Simulation summary

Pd₅Ti₂ (space group #15), (110) surface by r2SCAN -> surface energy 1.67 J/m2